HSE06 ΔSCF on r2SCAN geometries gives Sn on Hf's site next to W on Hf's site in monoclinic HfO2 (P21/c) (charge +2, atom: Sn with 6 O at 2.01 to 2.16 Å, part of the defect) (remark: such values missed their lab check, which had only other elements) a Sn 3d core-level shift with respect to Sn_Hf in the 0 charge state of 0.35 eV.
r2SCAN ΔSCF gives an Al-on-Ga substitution next to a Sn-on-Ga substitution in monoclinic gallium sesquioxide (charge +1, on the Ga site with 6 O at 1.94 to 2.07 Å, atom: Sn with 6 O at 2.01 to 2.11 Å, part of the defect) (remark: such values missed their lab check, which had only other elements) a Sn 3d core-level shift with respect to Sn_Ga in the +1 charge state of 0.03 eV, a Sn 3d BE shift due to initial-state effects, relative to the Sn-on-Ga defect at q = +1 of 0.02 eV and a final-state relaxation contribution to the Sn 3d BE shift (reference: Sn on the Ga sublattice at charge +1) of 0.01 eV.